Task: estimate the r2SCAN result for PdGdGe₂ in Cmcm, orthorhombic.
Answer: largest atomic moment 7.12 μB, magnetisation 0.00 T, size of the spin polarisation at Fermi level 0.0 % and lead of parallel spins over the best other order -12 meV per magnetic atom